Crystal, Symmetry, Case, Theory, Remark, Result
V, "Fd-3m, #227", -, AM05, -, density of electronic states g(E) within roughly 0.2 eV on either side of the Fermi level 1.505 states/eV per atom
NiAu3, P4/mmm, "(110) surface, 4.1 Å film", PBEsol+SOC, -, density of electronic states g(E) within roughly 0.2 eV on either side of the Fermi level 1.076 states/eV per atom; highest spin moment of any atom 0.432 μB; magnitude of the largest atomic orbital magnetic moment 0.087 μB
SrCu2In5(0 1 0), "C2/m, #12", 7.8 Å thick film, HSE12, -, density of electronic states g(E) within roughly 0.2 eV on either side of the Fermi level 0.383 states/eV per atom
ScMn4P2, P42/mnm, "(100) surface, 13.5 Å film", r2SCAN-L, doubtful, density of electronic states g(E) within roughly 0.2 eV on either side of the Fermi level 0.834 states/eV per atom
CoAl3, P63/mmc, "(0001) surface, 11.2 Å film", BEEF-vdW, -, density of electronic states g(E) within roughly 0.2 eV on either side of the Fermi level 0.614 states/eV per atom
Ca2Ag(1 0 1), "I4/mcm, #140", 12.2 Å thick film, DFT-PBEsol, doubtful, density of electronic states g(E) within roughly 0.2 eV on either side of the Fermi level 0.782 states/eV per atom
SrMg4Ga2(1 0 0), "Cmmm, #65", 4.5 Å thick film, HISS, doubtful, density of electronic states g(E) within roughly 0.2 eV on either side of the Fermi level 0.468 states/eV per atom
Sc5CO5(1 0 0), "C2/m, #12", 9.4 Å thick film, HSEsol, -, density of electronic states g(E) within roughly 0.2 eV on either side of the Fermi level 0.400 states/eV per atom
Ni3Sn(1 0 0), "I4/mmm, #139", 7.5 Å thick film, DFT (LDA), -, density of electronic states g(E) within roughly 0.2 eV on either side of the Fermi level 1.209 states/eV per atom
MgZrSb, -, "film with its surfaces parallel to the (001) planes, ≈7-Å-thick layer with the outermost Mg substituted by Lu, indices in the ordered crystal's lattice basis", DFT (r2SCAN), -, density of electronic states g(E) within roughly 0.2 eV on either side of the Fermi level 0.814 states/eV per atom
La3Pd2Si2N3(1 0 0), "I4/mmm, #139", 3.9 Å thick film, DFT-PBEsol, -, density of electronic states g(E) within roughly 0.2 eV on either side of the Fermi level 0.299 states/eV per atom
WCo4Al(10-10), "P-3m1, #164", 12.0 Å thick film, hybrid DFT (HSE06), -, density of electronic states g(E) within roughly 0.2 eV on either side of the Fermi level 0.231 states/eV per atom; spin polarization near the Fermi level 16.87 %; highest spin moment of any atom 2.212 μB
YZr3C2S2, "P3m1, #156", -, hybrid DFT (HSE06), -, density of electronic states g(E) within roughly 0.2 eV on either side of the Fermi level 0.310 states/eV per atom
NiAgCu4Al2, "R3m, #160", -, DFT (r2SCAN), -, density of electronic states g(E) within roughly 0.2 eV on either side of the Fermi level 0.297 states/eV per atom
SnGeIn4Te8, "C2/m, #12", "2D form, 1L", LDA (VWN), -, density of electronic states g(E) within roughly 0.2 eV on either side of the Fermi level 0.281 states/eV per atom
TaPtSe5, "Cmcm, #63", "2D form, 1L", r2SCAN+D3(BJ), doubtful, density of electronic states g(E) within roughly 0.2 eV on either side of the Fermi level 0.223 states/eV per atom
SrZn2Sn2, P21/m, "(100) surface, 9.4 Å film", rev-vdW-DF2, doubtful, density of electronic states g(E) within roughly 0.2 eV on either side of the Fermi level 0.294 states/eV per atom
Pt2Pd(1 1 0), "I4/mmm, #139", 7.8 Å thick film, DFT (LDA), -, density of electronic states g(E) within roughly 0.2 eV on either side of the Fermi level 1.852 states/eV per atom
HfPd2Cu, Pmmn, -, DFT (r2SCAN), -, density of electronic states g(E) within roughly 0.2 eV on either side of the Fermi level 0.385 states/eV per atom
GdAl2Si2, P-3m1, "(11-20) surface, 6.3 Å film", EV93, -, density of electronic states g(E) within roughly 0.2 eV on either side of the Fermi level 0.329 states/eV per atom; spin polarization near the Fermi level 4.44 %; highest spin moment of any atom 6.808 μB
Ti3Se, "Cmcm, #63", -, hybrid DFT (HSE06), -, density of electronic states g(E) within roughly 0.2 eV on either side of the Fermi level 0.398 states/eV per atom
MoSi2-type Au2Al(1 0 1), -, 15.6 Å thick film, HISS, -, density of electronic states g(E) within roughly 0.2 eV on either side of the Fermi level 0.188 states/eV per atom
SrZn2Ge2(1 0 0), "P4/nmm, #129", 6.5 Å thick film, hybrid DFT (HSE06), doubtful, density of electronic states g(E) within roughly 0.2 eV on either side of the Fermi level 0.359 states/eV per atom
CsGaP, Immm, -, DFT (LDA), -, density of electronic states g(E) within roughly 0.2 eV on either side of the Fermi level 0.281 states/eV per atom
ZrAuGa, P63mc, -, AM05, -, density of electronic states g(E) within roughly 0.2 eV on either side of the Fermi level 0.305 states/eV per atom
TaNb2O6(1 0 1), "P42/mnm, #136", 8.6 Å thick film, DFT-PBEsol, -, density of electronic states g(E) within roughly 0.2 eV on either side of the Fermi level 0.400 states/eV per atom
Ti2ZnN, "P63/mmc, #194", -, DFT (r2SCAN), -, density of electronic states g(E) within roughly 0.2 eV on either side of the Fermi level 0.489 states/eV per atom
BaPt2InSn, P21/m, "(010) surface, 9.3 Å film", SCAN+rVV10, -, density of electronic states g(E) within roughly 0.2 eV on either side of the Fermi level 0.482 states/eV per atom
Pt3Pd7, "C2/m, #12", -, HSEsol, -, density of electronic states g(E) within roughly 0.2 eV on either side of the Fermi level 1.284 states/eV per atom
Ru2CoNiGe4(0 1 0), "Cm, #8", 9.3 Å thick film, DFT-PBEsol, -, density of electronic states g(E) within roughly 0.2 eV on either side of the Fermi level 0.590 states/eV per atom
La3Ni2N3P2, I4/mmm, "(100) surface, 7.5 Å film", DFT-PBEsol, -, density of electronic states g(E) within roughly 0.2 eV on either side of the Fermi level 0.524 states/eV per atom
SrNiSi2(10-10), "R-3m, #166", 5.6 Å thick film, DFT-PBEsol, doubtful, density of electronic states g(E) within roughly 0.2 eV on either side of the Fermi level 0.416 states/eV per atom